Simulation summary

[r2SCAN meta-GGA] K2O10Si4Zn (P212121): field gradient Vzz (Zn) = 2.95 ×10²¹ V/m², field gradient's asymmetry (Zn) = 0.25, quadrupole coupling size (Zn) = 8.69 MHz, highest NQR line (Zn) = 2.58 MHz
[r2SCAN+rVV10] AgAlBr3Cl (P1): field gradient Vzz (Cl) = 11.2 ×10²¹ V/m², field gradient's asymmetry (Cl) = 0.65, quadrupole coupling size (Cl) = 22.2 MHz, highest NQR line (Cl) = 11.8 MHz
[r2SCAN meta-GGA] Zr3Fe20B6 (Fm-3m): field gradient Vzz (B) = 0.28 ×10²¹ V/m², field gradient's asymmetry (B) = 0.00, quadrupole coupling size (B) = 0.272 MHz, highest NQR line (B) = 0.136 MHz
[r2SCAN meta-GGA] CeMg2H7 (P41212): field gradient Vzz (Mg) = -0.42 ×10²¹ V/m², field gradient's asymmetry (Mg) = 0.80, quadrupole coupling size (Mg) = 2.04 MHz, highest NQR line (Mg) = 0.557 MHz
[r2SCAN meta-GGA] BaCuIn3 (I4mm): field gradient Vzz (Ba) = 4.74 ×10²¹ V/m², field gradient's asymmetry (Ba) = 0.00, quadrupole coupling size (Ba) = 27.0 MHz, highest NQR line (Ba) = 13.5 MHz, field gradient Vzz (Cu) = -0.65 ×10²¹ V/m², field gradient's asymmetry (Cu) = 0.00
[r2SCAN meta-GGA] BaAuGe (P-6m2): field gradient Vzz (Ba) = -8.86 ×10²¹ V/m², field gradient's asymmetry (Ba) = 0.00, quadrupole coupling size (Ba) = 50.6 MHz, highest NQR line (Ba) = 25.3 MHz, field gradient Vzz (Ge) = -6.66 ×10²¹ V/m², field gradient's asymmetry (Ge) = 0.00
[r2SCAN meta-GGA] Ru4Sc3Sn (R-3m): field gradient Vzz (Sn) = -2.01 ×10²¹ V/m², field gradient's asymmetry (Sn) = 0.00
[r2SCAN meta-GGA] B6CeMn2 (Immm): field gradient Vzz (Mn) = -2.93 ×10²¹ V/m², field gradient's asymmetry (Mn) = 0.72, quadrupole coupling size (Mn) = 23.4 MHz, highest NQR line (Mn) = 6.47 MHz